DFT results

crystal  symmetry  case  method  surface energy σ [J/m²]
RhCo2  Immm  (010) surface, 9.0 Å film  MACE-MPA-0 (machine-learned potential)  2.4